DFT results

Task: estimate the r2SCAN+U result for m = 7 monophosphate tungsten bronze W<sub>7</sub>O<sub>17</sub>(PO<sub>4</sub>)<sub>2</sub>.
Answer: net spin moment with SOC 1.75 μB per formula unit